Simulation summary

HfSrO3 [R-3, #148] by HSE06 → theoretical band gap 6.19 eV [measured: HfSrO3 (cubic perovskite, Pm-3m): band gap 6.1 eV]
NaHF2 [Pnnm] by HSE06 → theoretical band gap 9.49 eV
MoMgAc2O6 [P-1, #2] by HSE06 → theoretical band gap 1.73 eV
Au2Mg9Ca [I4_1/amd, #141] by r2SCAN → theoretical band gap 0.00 eV
ScYTe2 [Imm2, #44] by HSE06 → theoretical band gap 0.00 eV
CuNiCoGe [F-43m, #216] by r2SCAN → theoretical band gap 0.00 eV
Ag2SiTe3 [Cc] by HSE06 → theoretical band gap 1.11 eV
CrTeS [P3m1] by HSE06 → theoretical band gap 0.00 eV